1. WPt3Ni (C2/c), (010) surface, 13.7 Å film: r2SCAN meta-GGA nearest-neighbor distance averaged over all atoms 2.647 Å, geometric slab thickness excluding atomic radii 12.21 Å, closest atom–atom distance 2.618 Å
2. HfTi4MoN6 (C2/m), (100) surface, 9.1 Å film: r2SCAN meta-GGA nearest-neighbor distance averaged over all atoms 2.042 Å, geometric slab thickness excluding atomic radii 7.675 Å, closest atom–atom distance 1.916 Å
3. Cs2MnCl6 (110) surface (Fm-3m), 3.6 Å film: HSE06 hybrid DFT nearest-neighbor distance averaged over all atoms 2.547 Å, geometric slab thickness excluding atomic radii 3.240 Å, closest atom–atom distance 2.287 Å
4. Ti2PtNi2 (100) surface (P4/mbm), 6.7 Å film: r2SCAN meta-GGA nearest-neighbor distance averaged over all atoms 2.436 Å, geometric slab thickness excluding atomic radii 5.246 Å, closest atom–atom distance 2.340 Å
5. Zr3NbBi, (001) slab, about 11 Å thick (on the ordered crystal's own axes), with Sn for the outermost Bi: DFT (PBEsol) nearest-neighbor distance averaged over all atoms 2.935 Å, z_max − z_min of the atomic positions 9.076 Å, nearest-neighbor distance between a substituted site and the rest of the film 2.993 Å
6. Zn3Al (P4/mmm), (110) surface, 11.8 Å film: r2SCAN meta-GGA nearest-neighbor distance averaged over all atoms 2.719 Å, geometric slab thickness excluding atomic radii 9.987 Å, closest atom–atom distance 2.693 Å
7. Sc2Pd2Sn (0001) surface (R-3m), 4.9 Å film: r2SCAN meta-GGA nearest-neighbor distance averaged over all atoms 2.732 Å, geometric slab thickness excluding atomic radii 3.331 Å, closest atom–atom distance 2.700 Å
8. CuAl4 (110) surface (I4/mmm), 6.0 Å film: r2SCAN meta-GGA nearest-neighbor distance averaged over all atoms 2.651 Å, geometric slab thickness excluding atomic radii 4.138 Å, closest atom–atom distance 2.495 Å
9. Heusler ScPd2Sn (110) surface, 11.5 Å film: r2SCAN meta-GGA nearest-neighbor distance averaged over all atoms 2.758 Å, geometric slab thickness excluding atomic radii 9.379 Å, closest atom–atom distance 2.692 Å
10. Ba5RhAu2 (Pbam), (100) surface, 9.0 Å film: r2SCAN meta-GGA nearest-neighbor distance averaged over all atoms 3.165 Å, geometric slab thickness excluding atomic radii 7.905 Å, closest atom–atom distance 2.930 Å
11. Ga3AlP2Sb2 (P3m1), (11-20) surface, 10.2 Å film: r2SCAN meta-GGA nearest-neighbor distance averaged over all atoms 2.417 Å, geometric slab thickness excluding atomic radii 9.160 Å, closest atom–atom distance 2.296 Å
12. RhCoCuAl3 (010) surface (Amm2), 8.3 Å film: r2SCAN meta-GGA nearest-neighbor distance averaged over all atoms 2.464 Å, geometric slab thickness excluding atomic radii 6.676 Å, closest atom–atom distance 2.390 Å